[r2SCAN meta-GGA] hexagonal RbKAgSb (P-6m2), in the RbKNaSb lattice: mean nearest-neighbor separation = 3.454 Å, avg. NN distance at the Ag site (3 neighbors) = 3.274 Å
[r2SCAN meta-GGA] Ni3Co7 (C2/m), on the lattice of Ni3Cu7: mean nearest-neighbor separation = 2.490 Å, avg. NN distance at the Co site (12 neighbors) = 2.505 Å